When Ra1 Se1 Sr1 Te1 (#160) is calculated with PET-MAD-S 1.6 (machine-learned potential), the volume per atom is 39 Å3/atom. We ran EAM (force field) on A15 Ta₃Au (#223) (uniaxially strained by +0.5% along [001]) and found that its softest optical mode frequency at q = 0 (negative if unstable) is 64.43 cm⁻¹. We ran PET-OMAD-S (machine-learned potential) on Bi1 Ir2 Sb1 Ti2 (#115) (in the unit cell of Hf₂Ir₂BiSb) (remark: without LO-TO splitting) and found that its highest-frequency Γ mode without LO–TO splitting is 234 cm⁻¹. We ran PET-OMAD-S (machine-learned potential) on C1 N2 Nb2 Ti1 (#107) (remark: without LO-TO splitting) and found that its highest-frequency Γ mode without LO–TO splitting is 649 cm⁻¹.